Computed values

Calculations on RbPt₄Sn₁₂ (space group Im3̄) (temperature: 300) with PET-MAD, anharmonic (SCPH), static frequency at 300 K, on a structure that the potential relaxed and DFT didn't yield a static-limit frequency of the softest q = 0 optical phonon at room temperature from SCPH with a machine-learned force field of 48 1/cm.
With r2SCAN, we obtain for epsilon-NiIn a r2SCAN λ⟨ω²⟩ with spin-orbit correction where applied of 57 meV² and a logarithmic moment ω_log of the Eliashberg spectral function at the r2SCAN level, after any spin-orbit correction of 15.3 meV.